With transition-state theory on rev-vdW-DF2//r2SCAN+rVV10, we obtain for the reaction Hf(NMe2)4 → C8H23HfN4* + H* (by C-H scission; Hf(NMe2)4 = tetrakis(dimethylamido)hafnium) at a full inhibitor layer of thiophene (bound by thiophene → C4H3S* + ½ H2; 4.7 per nm²) on bare (111) face of copper (1.48 nm² cell, gas at 10 Pa) (remark: not checked against measurements; a product has no bond to the surface, and might desorb; an unconfirmed saddle; assumes that the H is carried off; the inhibitors move aside, over an unknown barrier; with estimated vibrations) a log10 of the net rate per site in s⁻¹, ignoring competing reactions (150 °C) of -24.1, a log10 of the net rate per site in s⁻¹, ignoring competing reactions (250 °C) of -20.5 and a log10 of the net rate per site in s⁻¹, ignoring competing reactions (350 °C) of -18.0.
With transition-state theory on rev-vdW-DF2//r2SCAN+rVV10, we obtain for the reaction Ru(EtCp)2 → C14H17Ru* + H* (by C-H scission, on the surface's metal atoms; Ru(EtCp)2 = bis(ethylcyclopentadienyl)ruthenium) at a full inhibitor layer of hexanethiol (bound by HexSH → C6H13S* + ½ H2; 5.6 per nm²), less one molecule per cell, on bare TiN(100) (1.78 nm² cell, gas at 10 Pa) (remark: not checked against measurements; from a constrained structure, not a true saddle; the final products' energy is unknown; with estimated vibrations) a log10 of the net rate per site in s⁻¹, ignoring competing reactions (150 °C) of -34.6, a log10 of the net rate per site in s⁻¹, ignoring competing reactions (250 °C) of -28.2 and a log10 of the net rate per site in s⁻¹, ignoring competing reactions (350 °C) of -23.8.
Calculations on the reaction O-H* + Mo(MeCp)(CO)2(NO) → O-Mo(CO)2(NO)* + MeCpH (Mo(MeCp)(CO)2(NO) = dicarbonyl(methylcyclopentadienyl)(nitrosyl)molybdenum) on amorphous SiO2 with 4.1 OH per nm² (1.45 nm² cell, gas at 10 Pa) with transition-state theory on HSE06-D3(BJ)//r2SCAN+rVV10 (remark: r2SCAN+rVV10 missed its lab check on sticking probabilities; one patch of a glass that a learned potential made; the slab has a lower form) yield a log10 of the net rate per site in s⁻¹, ignoring competing reactions (150 °C) of -8.4, a log10 of the net rate per site in s⁻¹, ignoring competing reactions (250 °C) of -6.9, a log10 of the net rate per site in s⁻¹, ignoring competing reactions (350 °C) of -6.0 and a log10 of the net rate per site in s⁻¹, ignoring competing reactions (450 °C) of -5.3.
With transition-state theory on ωB97M-V//r2SCAN+rVV10, we obtain for the reaction Hf(NO3)4 → Hf(NO3)3* + NO3* on OH-terminated amorphous Al₂O₃ (7.2 OH nm⁻²) (1.11 nm² cell, gas at 10 Pa) (remark: r2SCAN+rVV10 missed its lab check on sticking probabilities; a lower path may exist; includes a surface proton's move; one patch of a glass that a learned potential made; other bonds change too; the product can fall back, so it assumes a further step that takes 1 s; the slab has a lower form; with estimated vibrations) a log10 of the net rate per site in s⁻¹, ignoring competing reactions (150 °C) of -8.0, a log10 of the net rate per site in s⁻¹, ignoring competing reactions (250 °C) of -4.1, a log10 of the net rate per site in s⁻¹, ignoring competing reactions (350 °C) of -2.9 and a log10 of the net rate per site in s⁻¹, ignoring competing reactions (450 °C) of -3.0.
With transition-state theory on optB88-vdW//r2SCAN+rVV10, we obtain for the reaction [C2F3O2]* + Ru(EtCp)2 → EtCp* + [C2F3O2]Ru(EtCp) (Ru(EtCp)2 = bis(ethylcyclopentadienyl)ruthenium) at a full inhibitor layer of CF3COOH (bound by CF3COOH + NH2* → C2O2F3* + NH3; 3.4 per nm²) on amorphous Si3N4 with 4.3 NH2 and 4.3 NH per nm² (1.16 nm² cell, gas at 10 Pa) (remark: not checked against measurements; a structure isn't fully relaxed; from a constrained structure, not a true saddle; its edge-sharing tetrahedra may be unusually reactive; one patch of a glass that a learned potential made; other bonds change too; the final products' energy is unknown; the slab has a lower form; with estimated vibrations) a log10 of the net rate per site in s⁻¹, ignoring competing reactions (150 °C) of -57.3, a log10 of the net rate per site in s⁻¹, ignoring competing reactions (250 °C) of -46.6 and a log10 of the net rate per site in s⁻¹, ignoring competing reactions (350 °C) of -39.4.
With transition-state theory on rev-vdW-DF2//r2SCAN+rVV10, we obtain for the reaction SiH3(NiPr2) → SiH2(NiPr2)* + H* (SiH3(NiPr2) = (diisopropylamino)silane) at a full inhibitor layer of aniline (bound by aniline → C6H6N* + ½ H2; 1.9 per nm²) on bare Ru(0001) (1.57 nm² cell, gas at 10 Pa) (remark: not checked against measurements; assumes that the H is carried off; with estimated vibrations) a log10 of the net rate per site in s⁻¹, ignoring competing reactions (150 °C) of 4.3, a log10 of the net rate per site in s⁻¹, ignoring competing reactions (250 °C) of 4.3 and a log10 of the net rate per site in s⁻¹, ignoring competing reactions (350 °C) of 4.3.
Calculations on the reaction [C4H10O3Si]H* + MoCl5 → [C4H10O3Si]MoCl4* + HCl at a full inhibitor layer of butyltrihydroxysilane (bound by Si(nBu)(OH)3 → SiC4H11O3* + ½ H2; 5.4 per nm²) on bare W(110) (1.48 nm² cell, gas at 10 Pa) with transition-state theory on r2SCAN+rVV10 (remark: not checked against measurements; each molecule is taken to wait as the bound ion; from a constrained structure, not a true saddle; the adsorbed precursor is ionized, so this holds only at about one per cell; with estimated vibrations) yield a log10 of the net rate per site in s⁻¹, ignoring competing reactions (250 °C) of -10.6, a log10 of the net rate per site in s⁻¹, ignoring competing reactions (400 °C) of -5.9 and a log10 of the net rate per site in s⁻¹, ignoring competing reactions (550 °C) of -4.8.
Calculations on the reaction [C2H5O]* + MoCl5 → Cl* + [C2H5O]MoCl4 at a full inhibitor layer of ethanol (bound by EtOH + OH* → C2H5O* + H2O; 4.7 per nm²) on amorphous Ta2O5 with 4.7 OH per nm² (1.27 nm² cell, gas at 10 Pa) with transition-state theory on r2SCAN+rVV10 (remark: not checked against measurements; a higher saddle may lie on the way; from a constrained structure, not a true saddle; in the adsorbed product the ligand only bridges to the surface; one patch of a glass that a learned potential made; the products lie above the transition state; the slab has a lower form; the top may be a constrained point on the way into the layer; with estimated vibrations) yield a log10 of the net rate per site in s⁻¹, ignoring competing reactions (250 °C) of 1.9, a log10 of the net rate per site in s⁻¹, ignoring competing reactions (400 °C) of 1.3 and a log10 of the net rate per site in s⁻¹, ignoring competing reactions (550 °C) of 1.0.
With transition-state theory on optB88-vdW//r2SCAN+rVV10, we obtain for the reaction O-H* + Ta(NMe2)5 → O-Ta(NMe2)4* + HNMe2 (Ta(NMe2)5 = pentakis(dimethylamido)tantalum) on amorphous HfO2 with 6.7 OH per nm² (1.19 nm² cell, gas at 10 Pa) (remark: r2SCAN+rVV10 missed its lab check on sticking probabilities; a lower, reacted state exists; an upper limit; no saddle was found; one patch of a glass that a learned potential made) a log10 of the net rate per site in s⁻¹, ignoring competing reactions (150 °C) of 4.1, a log10 of the net rate per site in s⁻¹, ignoring competing reactions (250 °C) of 4.1, a log10 of the net rate per site in s⁻¹, ignoring competing reactions (350 °C) of 4.0 and a log10 of the net rate per site in s⁻¹, ignoring competing reactions (450 °C) of 4.0.